{"formula": "TaVN₂", "sg": "P4/mmm, no. 123", "case": "at 5 GPa", "xc": "LDA", "theoretical band gap [eV]": 0.00}
{"formula": "K3MnCo2F9", "sg": "P63/mmc", "xc": "PBE+U", "volume [Å³ per atom]": 15.2}
{"formula": "GeSi₃", "sg": "R3m, no. 160", "case": "+3% biaxial strain in the (0001) plane", "xc": "HSE06@PBE", "theoretical smallest direct gap [eV]": 0.878}
{"formula": "TiMoCSn", "sg": "Pmm2, no. 25", "xc": "PBEsol", "lattice constant a [Å]": 3.016, "lattice constant b [Å]": 3.086, "lattice constant c [Å]": 7.445, "density [g/cm³]": 6.577, "mean distance to the nearest neighbour [Å]": 2.200}
{"formula": "GeBi₂Te₄", "case": "two-dimensional (2D) nanosheet", "xc": "HSE06@PBE", "theoretical band gap [eV]": 0.82}
{"formula": "TiSiO₄", "sg": "Cmmm, no. 65", "case": "on the lattice of SnSiO4", "xc": "HSE03", "theoretical band gap [eV]": 2.26}
{"formula": "SbGa₃AlP₅", "sg": "R3m, no. 160", "xc": "PET-MAD-S 1.6 (machine-learned potential)", "volume [Å³ per atom]": 22.1}
{"formula": "GeSi₂O₆", "sg": "C222, no. 21", "case": "at 4 GPa", "xc": "HSE06@PBE", "theoretical band gap [eV]": 6.59}